{"formula": "Ba6Ge2NH", "sg": "P21/c", "xc": "r2SCAN+rVV10 shifted to the HSE06 gap", "589 nm refractive index along an indicatrix axis inclined at 9° to a": 3.42, "index of refraction along b at a wavelength of 589 nm": 3.22, "n(589 nm) nearly ⊥ ab": 3.58}
{"formula": "monoclinic CsSeO3F", "sg": "P2_1/c, #14", "xc": "r2SCAN shifted to the HSE06 gap", "n (E ∥ a, λ = 589 nm)": 1.58, "index of refraction along b at a wavelength of 589 nm": 1.60, "refractive index at 589 nm normal to the ab plane": 1.63}
{"formula": "orthorhombic LaYO3", "sg": "Pnma", "xc": "r2SCAN shifted to the HSE06 gap", "n (E ∥ a, λ = 589 nm)": 2.01, "index of refraction along b at a wavelength of 589 nm": 1.97, "index of refraction for c-polarized light (589 nm)": 2.02}
{"formula": "trigonal francium potassium fluoride (FrK2F3)", "sg": "P-3m1, #164", "xc": "r2SCAN shifted to the HSE06 gap", "no(589 nm)": 1.50, "index of refraction for c-polarized light (589 nm)": 1.49}
{"formula": "monoclinic lithium thallium neptunium selenide (Li2Tl2NpSe4)", "sg": "C2/m, #12", "xc": "r2SCAN+rVV10 shifted to the HSE06 gap", "refractive index at 589 nm at 21° to the c axis": 2.93, "index of refraction along b at a wavelength of 589 nm": 3.05, "589 nm refractive index along an indicatrix axis inclined at 42° to a": 3.13}
{"formula": "monoclinic cesium calcium manganese bromide (CsCaMnBr5)", "sg": "C2/c, #15", "xc": "r2SCAN+U+rVV10 shifted to the HSE06 gap", "589 nm refractive index along an indicatrix axis inclined at 4° to a": 1.74, "index of refraction along b at a wavelength of 589 nm": 1.75, "n(589 nm) nearly ⊥ ab": 1.76}
{"formula": "γ-Y2Si2O7", "xc": "r2SCAN shifted to the HSE06 gap", "589 nm refractive index along an indicatrix axis inclined at 10° to a": 1.70, "n(589 nm) nearly ⊥ ab": 1.74, "index of refraction along b at a wavelength of 589 nm": 1.75, "experimental value": "Y2Si2O7 (phase not stated): refractive index 1.738 (at 589 nm, middle principal value)"}
{"formula": "Tl2AuBr5", "sg": "C2/m", "xc": "r2SCAN+rVV10 shifted to the HSE06 gap", "refractive index at 589 nm nearly normal to the bc plane": 2.13, "index of refraction along b at a wavelength of 589 nm": 3.41, "refractive index at 589 nm at 7° to the c axis": 3.77}
{"formula": "orthorhombic barium magnesium arsenide (Ba2MgAs2)", "sg": "Cmc2_1, #36", "xc": "r2SCAN+rVV10 shifted to the HSE06 gap", "n (E ∥ a, λ = 589 nm)": 3.49, "index of refraction along b at a wavelength of 589 nm": 3.41, "index of refraction for c-polarized light (589 nm)": 3.56}
{"formula": "rhombohedral Rb2GeTe3O12", "sg": "R-3m, #166", "xc": "r2SCAN shifted to the HSE06 gap", "no(589 nm)": 1.87, "index of refraction for c-polarized light (589 nm)": 1.91}
{"formula": "monoclinic CaMnO2Cl", "sg": "C2/m, #12", "xc": "r2SCAN+U shifted to the HSE06 gap", "refractive index at 589 nm at 39° to the c axis": 1.80, "589 nm refractive index along an indicatrix axis inclined at 26° to a": 2.01, "index of refraction along b at a wavelength of 589 nm": 2.03}
{"formula": "hexagonal barium calcium rhenium nitride (BaCaReN3)", "sg": "P6_3/mmc, #194", "xc": "r2SCAN shifted to the HSE06 gap", "no(589 nm)": 2.38, "index of refraction for c-polarized light (589 nm)": 2.29}
{"formula": "triclinic Sm(NH2SO3)3·H2O", "sg": "P-1, #2", "xc": "r2SCAN+rVV10 shifted to the HSE06 gap", "589 nm refractive index along an indicatrix axis inclined at 24° to a": 1.61, "refractive index at 589 nm at 46° to the c axis": 1.61, "n(589 nm) at 34° from the b axis": 1.64}
{"formula": "tetragonal ordered KMgSb0.5P0.5", "sg": "P4mm, #99", "xc": "r2SCAN+rVV10 shifted to the HSE06 gap", "no(589 nm)": 2.94, "index of refraction for c-polarized light (589 nm)": 2.88}
{"formula": "hexagonal Cs2CO3", "sg": "P6_3/mmc, #194", "xc": "r2SCAN shifted to the HSE06 gap", "no(589 nm)": 1.65, "index of refraction for c-polarized light (589 nm)": 1.55}
{"formula": "monoclinic potassium mercury iridium oxide (K2Hg2IrO6)", "sg": "C2/m, #12", "xc": "r2SCAN shifted to the HSE06 gap", "index of refraction along b at a wavelength of 589 nm": 2.14, "refractive index n at 589 nm for polarisation normal to (100)": 2.23, "index of refraction for c-polarized light (589 nm)": 4.09}
{"formula": "C8H5LiO4", "sg": "P21/c", "xc": "r2SCAN+rVV10 shifted to the HSE06 gap", "refractive index at 589 nm at 40° to the c axis": 1.51, "589 nm refractive index along an indicatrix axis inclined at 39° to a": 2.00, "index of refraction along b at a wavelength of 589 nm": 2.01}
{"formula": "hexagonal Cd(OH)Cl", "sg": "P6_3mc, #186", "xc": "r2SCAN+rVV10 shifted to the HSE06 gap", "no(589 nm)": 1.87, "index of refraction for c-polarized light (589 nm)": 1.85}
{"formula": "monoclinic TbTm3(PO4)4", "sg": "Cm, #8", "xc": "r2SCAN shifted to the HSE06 gap", "refractive index at 589 nm at 41° to the c axis": 1.72, "index of refraction along b at a wavelength of 589 nm": 1.72, "589 nm refractive index along an indicatrix axis inclined at 49° to a": 1.80}
{"formula": "triclinic rubidium cobalt iron bromide (RbCoFe2Br8)", "sg": "P1, #1", "xc": "r2SCAN+U+rVV10 shifted to the HSE06 gap", "refractive index at 589 nm at 24° to the c axis": 2.06, "n(589 nm) at 53° from the b axis": 2.08, "589 nm refractive index along an indicatrix axis inclined at 44° to a": 2.12}
{"formula": "C15H13FN2O", "sg": "C2", "xc": "r2SCAN+rVV10 shifted to the HSE06 gap", "refractive index at 589 nm normal to the ab plane": 1.76, "index of refraction along b at a wavelength of 589 nm": 1.81, "n (E ∥ a, λ = 589 nm)": 1.91}
{"formula": "monoclinic barium magnesium arsenide (Ba2Mg2As3)", "sg": "C2/m, #12", "xc": "r2SCAN+rVV10 shifted to the HSE06 gap", "index of refraction along b at a wavelength of 589 nm": 3.11, "refractive index at 589 nm at 24° to the c axis": 3.38, "589 nm refractive index along an indicatrix axis inclined at 12° to a": 3.42}
{"formula": "Hf2Se3S", "sg": "Pmn21", "xc": "r2SCAN+rVV10 shifted to the HSE06 gap", "n (E ∥ a, λ = 589 nm)": 4.11, "index of refraction along b at a wavelength of 589 nm": 4.09, "index of refraction for c-polarized light (589 nm)": 2.98}
{"formula": "tetragonal AgCuHgGeS4", "sg": "I-4, #82", "xc": "r2SCAN shifted to the HSE06 gap", "no(589 nm)": 3.06, "index of refraction for c-polarized light (589 nm)": 3.07}